DFT results

According to r2SCAN, CaOY₂ (#166) has a magnetic moment per atom of 0.0 μB/atom.
According to PBEsol, CoCrIr₂ (#59) has a magnetic moment per atom of 0.0 μB/atom.
At the r2SCAN level, Cu₂STe (#115) shows a magnetic moment per atom of 0.0 μB/atom.
According to optB86b-vdW, Te₃Ti (#11) has a magnetic moment per atom of 0.0 μB/atom.
At the r2SCAN level, La₄Li₈Nb₇O₂₈Ti (#6) shows a magnetic moment per atom of 0.0 μB/atom.
According to r2SCAN, Co₁₁Ge₅Mn₄ (#166) has a magnetic moment per atom of 1.3 μB/atom.
According to r2SCAN+rVV10, bcc F₆S (#229) has a magnetic moment per atom of 0.0 μB/atom.
According to r2SCAN, Co₇Ti (#225) has a magnetic moment per atom of 1.3 μB/atom.
At the r2SCAN level, AgSn₂Te₃ (#164) shows a magnetic moment per atom of 0.0 μB/atom.
According to r2SCAN, AsBrLi₆O₅ (#216) has a magnetic moment per atom of 0.0 μB/atom.
At the PBEsol level, La₄O₁₉Os₆ (#197) shows a magnetic moment per atom of 0.0 μB/atom.
At the r2SCAN level, Mg3ZnS4 (Pmn21) shows a magnetic moment per atom of 0.0 μB/atom.
At the r2SCAN level, ReMn2B (Cmcm) shows a magnetic moment per atom of 0.0 μB/atom.
According to r2SCAN, rock-salt BaTe (#225) has a magnetic moment per atom of 0.0 μB/atom.
At the r2SCAN+rVV10 level, As₃In₄Sb (#215) shows a magnetic moment per atom of 0.0 μB/atom.
According to PBEsol, B₆Cr₂Y (#71) has a magnetic moment per atom of 0.0 μB/atom.
At the r2SCAN level, HfPTa (#62) shows a magnetic moment per atom of 0.0 μB/atom.
According to r2SCAN, Mo4N3 (Imm2) has a magnetic moment per atom of 0.0 μB/atom.
At the r2SCAN+rVV10 level, α-O₆P₂Zn (#15) shows a magnetic moment per atom of 0.0 μB/atom.
According to r2SCAN+rVV10, AgFe₂InTe₄ (#121) has a magnetic moment per atom of 0.0 μB/atom.
At the r2SCAN+rVV10 level, Ti4ZnBi2 (I4/mcm) shows a magnetic moment per atom of 0.7 μB/atom.
At the r2SCANh level, O₆PbSr₄ (#167) shows a magnetic moment per atom of 0.0 μB/atom.
According to r2SCAN, Ba₄F₆O (#111) has a magnetic moment per atom of 0.0 μB/atom.
At the r2SCAN level, YTa3N6 (P21/m) shows a magnetic moment per atom of 0.0 μB/atom.